monoclinic SnSSe (Cm), 2D form, 2-layer-thick film / PBE+D3 (remark: doubtful) / electron affinity χ 5.46 eV
trigonal ordered In0.5Ga0.5Sb (P3m1), (11-20) surface, 4.5 Å thick film / DFT-PBE / electron affinity χ 3.71 eV
Ga2Al3As4Sb (R3m), (11-20) surface, 8.2 Å film / optB88-vdW / electron affinity χ 4.16 eV
orthorhombic HfSnO4 (Cmmm), (100) surface, 10.3 Å thick film / DFT (LDA) / electron affinity χ 6.68 eV